Calculated properties

formula & space group & system & method & remark & result \\
\hline
BaIn6Pt4 & P-6m2, No. 187 & neutral vacancy on the indium sublattice (11-fold site), supercell of 33 atoms & r²SCAN & - & density of states within about 0.4 eV of the Fermi level 0.372 states/eV per atom \\
CuGeTi & I4/mmm, No. 139 & - & GGA-PBEsol & - & density of states within about 0.4 eV of the Fermi level 0.430 states/eV per atom \\
VMn2Al5 & I4/mmm & - & mBEEF & doubtful & density of states within about 0.4 eV of the Fermi level 0.381 states/eV per atom; spin polarisation near the Fermi level -20.87 %; largest spin moment on one atom 2.656 μB \\
Al2PdPt8 & P-1, No. 2 & - & GGA-PBEsol & - & density of states within about 0.4 eV of the Fermi level 0.724 states/eV per atom \\